Computed values

At the r²SCAN level, the Fe-Sn compound Fe2Sn (R-3m, #166) shows a shear modulus of elasticity of 51 GPa and an E of 133 GPa.
According to r2SCAN+rVV10, InTe (R3m) has a shear modulus of elasticity of 14 GPa and an E of 34 GPa.
At the r2SCAN+U level, Sc7V9O24 (scandium vanadium oxide) (P1, #1) shows a shear modulus of elasticity of 84 GPa and an E of 222 GPa.
According to r2SCAN+rVV10, BiScS3 (bismuth scandium sulfide) (Pnma, #62) has a shear modulus of elasticity of 35 GPa and an E of 90 GPa.
At the r²SCAN level, the Ni-Be-Zn compound NiBe7Zn4 (R-3m, #166) shows a shear modulus of elasticity of 114 GPa and an E of 264 GPa.
At the r2SCAN+rVV10 level, MoTeS (Pnnm) shows a shear modulus of elasticity of 31 GPa and an E of 77 GPa.
According to r²SCAN, the Ni-Ga-Al compound Ni3Ga2Al (P-3m1, #164) has a shear modulus of elasticity of 61 GPa and an E of 163 GPa.
At the r²SCAN level, BaPa2O6 (P-31m) shows a shear modulus of elasticity of 32 GPa and an E of 84 GPa.
At the r2SCAN+U level, TiSnO4 (titanium tin oxide) (Pmma, #51) shows a shear modulus of elasticity of 54 GPa and an E of 148 GPa.
According to GGA-PBEsol, PdPt3Sc4O14 (palladium platinum scandium oxide) (R-3m, #166) has a shear modulus of elasticity of 109 GPa and an E of 281 GPa.
At the GGA-PBEsol level, Na2PtCuAl4Ge2 (I4/mmm) shows a shear modulus of elasticity of 35 GPa and an E of 87 GPa.
At the r²SCAN level, the Ni-Pd-Ga compound Ni3Pd2Ga10 (R-3m, #166) shows a shear modulus of elasticity of 30 GPa and an E of 82 GPa.
At the r2SCAN+rVV10 level, Sr2Ir2Zn (P-3m1) shows a shear modulus of elasticity of 21 GPa and an E of 55 GPa.
According to r²SCAN, Li2Sr2ScGaN4 (P21) has a shear modulus of elasticity of 59 GPa and an E of 145 GPa.
At the r2SCAN+U level, NiMnAl4O9 (Cc) shows a shear modulus of elasticity of 143 GPa and an E of 358 GPa.
According to r²SCAN, Ba8Ru7O24 (barium ruthenium oxide) (P3m1, #156) has a shear modulus of elasticity of 61 GPa and an E of 157 GPa.
According to r²SCAN, rubidium metaborate (R-3c, #167) has a shear modulus of elasticity of 12 GPa and an E of 33 GPa.
At the r²SCAN level, Sr2NbO4 (strontium niobium oxide) (Cmce, #64) shows a shear modulus of elasticity of 63 GPa and an E of 164 GPa.
According to r2SCAN+rVV10, Ti4Nb2S9 (titanium niobium sulfide) (P-3m1, #164) has a shear modulus of elasticity of 34 GPa and an E of 85 GPa.
At the r²SCAN level, monazite-type strontium selenate shows a shear modulus of elasticity of 31 GPa and an E of 78 GPa.
At the r²SCAN level, GdAg24InRh6F48 (P-1) shows a shear modulus of elasticity of 10 GPa and an E of 27 GPa.
At the r²SCAN level, Hf12Re3Os6Ag5 (Cmmm) shows a shear modulus of elasticity of 90 GPa and an E of 232 GPa.
At the r2SCAN+U level, Ba5Y8Mn4O21 (barium yttrium manganese oxide) (I4/m, #87) shows a shear modulus of elasticity of 61 GPa and an E of 156 GPa.
According to r²SCAN, TiFeGe2 (titanium iron germanide) (Pbam, #55) has a shear modulus of elasticity of 79 GPa and an E of 198 GPa.
According to r²SCAN, RbZr6O12 (rubidium zirconium oxide) (R-3, #148) has a shear modulus of elasticity of 47 GPa and an E of 125 GPa.
According to r²SCAN, Li2B5C2N3 (C2221, #20) has a shear modulus of elasticity of 94 GPa and an E of 226 GPa.
According to r2SCAN+U, Ca2Nd2FeNb3O14 (P2/c, #13) has a shear modulus of elasticity of 94 GPa and an E of 238 GPa.
At the LDA level, Zr3Co4Si4 (zirconium cobalt silicide) (I4/mmm, #139) shows a shear modulus of elasticity of 115 GPa and an E of 290 GPa.
At the r²SCAN level, CaY6Nb6O18 (calcium yttrium niobium oxide) (R-3, #148) shows a shear modulus of elasticity of 53 GPa and an E of 141 GPa.
At the r2SCAN+U+rVV10 level, CuCr2O6(OH)2 (P21/c) shows a shear modulus of elasticity of 18 GPa and an E of 45 GPa.
According to r²SCAN, the Zr-W-Re compound Zr2W3Re (P63/mmc, #194) has a shear modulus of elasticity of 83 GPa and an E of 222 GPa.
According to r2SCAN+rVV10, AgMg2GaSe4 (silver magnesium gallium selenide) (Pmn21, #31) has a shear modulus of elasticity of 17 GPa and an E of 45 GPa.